Computed values

With r²SCAN+rVV10, we obtain for PdPaI₆ in C2/m a mean Pd Bader volume of 21.0 Å³, a mean Pa Bader volume of 20.8 Å³ and a mean I Bader volume of 44.5 Å³. With r²SCAN shifted to the HSE06 gap, we obtain for ZnS in P3m1 a direct absorption edge (α = 1 μm⁻¹) of 3.44 eV, a calculated blueshift of the absorption onset from the bandgap of 0.03 eV, a direct absorption edge (α = 10 μm⁻¹) of 4.67 eV, an α_dir(589 nm) of 0.00 per μm and an ideal solar cell efficiency η (thickness L = 0.5 μm, direct absorption) of 1.5 %. Calculations on Tm₂OsB₆ in Pbam with r²SCAN yield an imaginary dielectric function ε2 (interband only) at 3 eV of 15 and an imaginary dielectric function ε2 (interband only) at 5 eV of 9.9. Calculations on CsTcHCl₆ in Cm with r²SCAN+rVV10 yield an electron mass 21° off the [101] direction of 14 m0 and an electron effective mass along b of 27 m0. Calculations on Sr₂Fe(CO₃)F₅ in P2₁/c with r²SCAN+U yield a nearest-neighbour C–O distance of 1.28 angstrom, a nearest-neighbour Fe–F distance of 1.91 angstrom and a nearest-neighbour Sr–F distance of 2.43 angstrom. Calculations on LaRh₂Ir₃ in P6/mmm with r²SCAN yield a shear modulus G of 89.7 GPa, an elastic modulus (E) of 237 GPa, a Poisson's ratio of 0.32, a crystal density of 14.5 g/cm^3, a bulk modulus under hydrostatic loading of 220 GPa and a universal anisotropy index A^U of 0.17. Calculations on Na₂CoPdO₄ in P2/m with r²SCAN+U yield a nearest-neighbour Co–O distance of 1.96 angstrom, a nearest-neighbour Pd–O distance of 2.04 angstrom and a nearest-neighbour Na–O distance of 2.28 angstrom. With HSE, we obtain for Na3AmSb2 in P-3m1 a calculated energy band gap of 0.00 eV. With r²SCAN, we obtain for SrCuTeO₅ in C2/c a ΔHf of -1.61 eV/atom. Calculations on Sr₂MgMoN₄ in Pmmn with r²SCAN yield a nearest-neighbour Mo–N distance of 1.85 angstrom, a nearest-neighbour Mg–N distance of 2.06 angstrom and a nearest-neighbour Sr–N distance of 2.51 angstrom. Calculations on YAg₃Ti₄O₁₂ in Im-3 with r²SCAN yield a V/N of 10.9 Å3/atom. Calculations on BaZn₂(BO₃)₂ in P-1 with r²SCAN yield a ΔHf of -2.40 eV/atom.